DFT results

Calculations on cubic HfB in Fm-3m, no. 225 (fixed HfC cell) with DFT (PBEsol) (remark: doubtful) yield a C44 of 65.70 GPa.

Calculations on rhombohedral ordered Cd0.5Zn0.5Se in R3m, no. 160 with PET-OMat-S (machine-learned potential) yield a C44 of 17.78 GPa, a Poisson's ratio from the Hill-averaged bulk and shear moduli of 0.316, a polycrystalline longitudinal elastic wave velocity v_l of 3.798 km/s, an aggregate shear-wave velocity V_S of 1.970 km/s and a Θ_D (elastic) of 219.6 K.

With SevenNet-l3i5 (machine-learned potential), we obtain for tetragonal In2Ga2Al3P7 in I-4m2, no. 119 a C44 of 47.86 GPa, a Poisson's ratio from the Hill-averaged bulk and shear moduli of 0.270, an estimated Vickers hardness (empirical correlation) of 5.741 GPa, a polycrystalline longitudinal elastic wave velocity v_l of 5.845 km/s, an aggregate shear-wave velocity V_S of 3.279 km/s and a Θ_D (elastic) of 385.6 K.

Calculations on fcc Rh with r2SCAN meta-GGA yield a C44 of 199.2 GPa. As measured, it has a C44 of 184 GPa (fcc, 300 K).

Calculations on rhombohedral Hf4Zr3N7 in R-3m, no. 166 with PET-OMAD-S (machine-learned potential) yield a C44 of 194.3 GPa, a Poisson's ratio from the Hill-averaged bulk and shear moduli of 0.259, a polycrystalline longitudinal elastic wave velocity v_l of 6.348 km/s, an aggregate shear-wave velocity V_S of 3.620 km/s and a Θ_D (elastic) of 530.0 K.

Calculations on tetragonal HfNbO4 in P-4m2, no. 115 with SevenNet-0 (machine-learned potential) yield a C44 of 15.65 GPa and a Poisson's ratio from the Hill-averaged bulk and shear moduli of 0.373.

With PET-OMat-S (machine-learned potential), we obtain for ZrMoN2 in P-3m1 a C44 of 183.6 GPa, a Poisson's ratio from the Hill-averaged bulk and shear moduli of 0.261, a polycrystalline longitudinal elastic wave velocity v_l of 7.556 km/s, an aggregate shear-wave velocity V_S of 4.300 km/s and a Θ_D (elastic) of 636.1 K.

Calculations on CoAg3Cu2 in P4mm with PET-OMat-S (machine-learned potential) yield a C44 of 50.03 GPa.

Calculations on tetragonal PbGeSi14 in P-42m, no. 111 with PET-MAD-S 1.6 (machine-learned potential) yield a C44 of 60.26 GPa.

Calculations on tetragonal ordered GaP0.2Sb0.8 in I-4, no. 82 with PET-MAD-S 1.6 (machine-learned potential) yield a C44 of 44.53 GPa.

With SevenNet-0 (machine-learned potential), we obtain for PbCaNb2O6 in P4/mmm a C44 of 29.79 GPa.

Calculations on bcc Mo with rSCAN yield a C44 of 102.4 GPa, a Poisson's ratio from the Hill-averaged bulk and shear moduli of 0.304, a polycrystalline longitudinal elastic wave velocity v_l of 6.553 km/s, an aggregate shear-wave velocity V_S of 3.478 km/s and a Θ_D (elastic) of 462.6 K. Experimentally, it has a C44 of 110 GPa (bcc, single crystal, 298 K), a Poisson's ratio of 0.305 (bcc), a longitudinal speed of sound of 6250 m/s (bcc), a transverse speed of sound of 3.569 km/s (cubic, 0 K) and a Debye temperature of 460 K (bcc).